orthorhombic (Pca2_1) ZrO2(001) ferroelectric capacitor with W(110) electrodes at zero bias, 8 cation planes thick, bcc W strained to fit the film, abrupt single-domain model, polarization counted from cubic fluorite, polarized from bottom to top, with one O moved from the film's outermost layer into the electrode at the bottom interface, one per 80 Å², neutral cell by PBEsol on r2SCAN+rVV10 geometries (remark: the same calculation in r2SCAN+rVV10 missed its lab check) → O transfer energy from the film into the electrode 2.52 eV